MoCs<sub>3</sub>Br<sub>7</sub> [Cm]
functional: r2SCAN+U+rVV10
average electron effective mass: 3.60 mₑ

CaSeO3 [P21/c]
functional: r2SCAN+rVV10
average electron effective mass: 2.30 mₑ

ScLiOSe [I-4m2]
functional: r2SCAN
average electron effective mass: 1.10 mₑ

NaCd2ScF8 [Cmmm]
functional: r2SCAN
average electron effective mass: 0.60 mₑ

zinc cyanamide (ZnCN<sub>2</sub>) [R-3m]
functional: r2SCAN
average electron effective mass: 0.68 mₑ

K5AgBr6 [C2/m]
functional: r2SCAN+rVV10
average electron effective mass: 0.42 mₑ

C<sub>3</sub>H<sub>5</sub>ClN<sub>4</sub>O<sub>4</sub> [P2<sub>1</sub>/c]
functional: r2SCAN+rVV10
average electron effective mass: 12.00 mₑ

CdAgCs<sub>2</sub>Cl<sub>5</sub> [Cmc2<sub>1</sub>]
functional: r2SCAN+rVV10
average electron effective mass: 0.48 mₑ

C20H22Mo2N2O8 [P-1]
functional: r2SCAN+rVV10
average electron effective mass: 7.20 mₑ

Zn<sub>3</sub>MgCsAs<sub>2</sub>P [Pmm2]
functional: r2SCAN
average electron effective mass: 0.27 mₑ

stibioclaudetite (SbAsO3) [P21/c]
functional: r2SCAN+rVV10
average electron effective mass: 1.00 mₑ

CuSmCaO<sub>3</sub>Cl [P4/nmm]
functional: r2SCAN
average electron effective mass: 1.10 mₑ